{"compound": "orthorhombic Pb2CdS2Se", "space_group": "Imm2", "system": "+0.75% shear strain between [001] and [100]", "method": "GW (G0W0@HSE06)", "theoretical lowest direct band-gap energy E_dir [eV]": 1.798}
{"compound": "tetragonal CdSnZn2Te4", "space_group": "I-4", "system": "+1.5% biaxial strain in the (001) plane, other dimensions held", "method": "CAM-B3LYP", "theoretical lowest direct band-gap energy E_dir [eV]": 4.272}
{"compound": "monoclinic C8H20AuF6N4P", "space_group": "C2/m", "system": "at 1 GPa", "method": "TPSSh", "remark": "doubtful: the k-points may have missed a band edge, or a crossing of bands", "theoretical lowest direct band-gap energy E_dir [eV]": 4.529}
{"compound": "monoclinic Cs2CaZn2S4", "space_group": "C2/m", "system": "+2% uniaxial strain along [010]", "method": "r2SCAN meta-GGA", "theoretical lowest direct band-gap energy E_dir [eV]": 3.098}
{"compound": "Mg3HgN2O", "space_group": "P4/mmm", "method": "HSE06 hybrid DFT", "theoretical lowest direct band-gap energy E_dir [eV]": 0.315, "shear modulus (VRH average) [GPa]": 67.55, "E_Hill [GPa]": 172.4, "elastic stiffness coefficient c11 [GPa]": 272.4, "elastic stiffness coefficient c12 [GPa]": 15.04, "elastic stiffness coefficient c13 [GPa]": 65.95}
{"compound": "trigonal Li3YAs2", "space_group": "P-3m1", "system": "on the lattice of Li3AcAs2", "method": "HSE12", "theoretical lowest direct band-gap energy E_dir [eV]": 2.130, "directionally averaged hole effective mass (harmonic mean) [mₑ]": 0.296}
{"compound": "GeCl2F", "space_group": "I4/mmm", "method": "HSE06 hybrid DFT", "theoretical lowest direct band-gap energy E_dir [eV]": 2.799}
{"compound": "ZnInAsS", "space_group": "R3m", "system": "on the lattice of CdInAsS", "method": "HSE06 hybrid DFT", "theoretical lowest direct band-gap energy E_dir [eV]": 0.648}